We ran r²SCAN on Li2Al2SSe3 (C2) and found that its electron effective mass is 0.41 m_e.
We ran rVV10 on As4SeS3Cl4 (Cm, monoclinic) (remark: doubtful) and found that its electron effective mass is 0.56 m_e.
When Fr2Ag3I2Br3 (C2/m, monoclinic) is calculated with HSE06, the electron effective mass is 0.29 m_e.
When InGaAl4P2Bi4 (Cm, monoclinic) is calculated with HISS+SOC, the electron effective mass is 0.04 m_e.
When GaAl2P2Sb (I-4m2) is calculated with rSCAN, the electron effective mass is 0.35 m_e.
We ran BEEF-vdW on Ba2PtH4 (I4/mmm, tetragonal) and found that its electron effective mass is 0.54 m_e.
When CaMg5Se6 (C2/m, monoclinic) is calculated with r²SCAN+rVV10, the electron effective mass is 0.36 m_e.
We ran HSE06 on strontium trisulfide (P-42_1m, tetragonal) and found that its electron effective mass is 0.53 m_e.
When InSiS3 (C2/m, monoclinic) is calculated with LMBJ, the electron effective mass is 0.79 m_e.
When Sr4Te2BrCl3 (Cm, monoclinic) is calculated with r²SCAN+rVV10 (remark: doubtful), the electron effective mass is 0.51 m_e.
When Li2Pd3O4 (Immm, orthorhombic) is calculated with r²SCAN+rVV10 (remark: doubtful), the electron effective mass is 1.86 m_e.
When KGaGeSe3S (P1, triclinic) is calculated with r²SCAN, the electron effective mass is 0.44 m_e.
When Be2Cd3STe4 (R3m, rhombohedral) is calculated with r²SCAN, the electron effective mass is 0.19 m_e.
When FrRbAg2TeSe (C2/m, monoclinic) is calculated with SG4 (remark: doubtful: the gap is so narrow that the bands may be inverted), the electron effective mass is 0.04 m_e.
When W2TiS5Te (Cm, monoclinic) is calculated with HSE06+D3(BJ), the electron effective mass is 1.28 m_e.
We ran SCAN+rVV10 on RbKO2 (C2/c, monoclinic) and found that its electron effective mass is 0.97 m_e.